TaMo2O8 (space group Cm) by r2SCAN+U and HSE06 (remark: signs depend on the cell's orientation) -> piezoelectric polarisation per unit strain, e$_{11}$ -0.55 C/m2, piezoelectric polarisation per unit strain, e$_{12}$ 0.60 C/m2, piezoelectric polarisation per unit strain, e$_{13}$ -0.21 C/m2, piezoelectric polarisation per unit strain, e$_{15}$ -0.50 C/m2, piezoelectric polarisation per unit strain, e$_{24}$ -0.24 C/m2, piezoelectric polarisation per unit strain, e$_{26}$ 0.08 C/m2
As$_4$HfNi$_2$Pd$_2$TiZr (space group Pm), free holes by HSE06+SOC -> highest power factor normalised by the relaxation time at 300 K 3.2 ×10¹⁰ W/(m K² s), highest power factor normalised by the relaxation time at 600 K 6.0 ×10¹⁰ W/(m K² s), highest power factor normalised by the relaxation time at 900 K 5.8 ×10¹⁰ W/(m K² s)
LaScSe$_3$ (space group Pnma) by r2SCAN+rVV10 (remark: without LO-TO splitting) -> highest-frequency Γ mode without LO–TO splitting 312 cm-1
AlCu$_2$GaO$_4$ (space group P$\bar{3}$m1), at T = 300 K by DFT (r2SCAN) -> cubic anharmonic force as a percentage of the harmonic force at classical thermal displacements 16, percent of heat-carrying phonon scattering due to four-phonon processes 9, percentage contribution of tunneling to thermal conductivity 1
Ga$_7$InSb$_8$ (space group F$\bar{4}$3m), Sb(3d5/2) photoemission peak by hybrid DFT (HSE06) -> VBM-referenced binding energy (BE) 524.99 eV
Ag$_2$BaF$_2$SrTe$_2$ (space group P4mm) by DFT (r2SCAN) -> Te c-axis RMS displacement at 298 K 0.122 Å, rms displacement of Te perpendicular to c at 298 K 0.110 Å, F c-axis RMS displacement at 298 K 0.122 Å, rms displacement of F perpendicular to c at 298 K 0.116 Å
FeGeHf (space group P$\bar{6}$2m) by DFT (r2SCAN) -> lattice vibrational free energy at 50 K 32 meV atom⁻¹, lattice vibrational free energy at 100 K 29 meV atom⁻¹, lattice vibrational free energy at 200 K 12 meV atom⁻¹, lattice vibrational free energy at 298 K -16 meV atom⁻¹, lattice vibrational free energy at 600 K -146 meV atom⁻¹, lattice vibrational free energy at 1000 K -376 meV atom⁻¹
As$_2$Be$_2$Mg (space group P$\bar{3}$m1) by HSE06+SOC -> equilibrium electron-hole pair density of the undoped crystal at 600 K 7.2e+15 cm⁻³, equilibrium electron-hole pair density of the undoped crystal at 900 K 2.2e+17 cm⁻³